Calculated properties

Calculations on Rb4Ac3PuO8 (R-3m) with r2SCAN yield a cell volume per atom of 20.7 A^3/atom.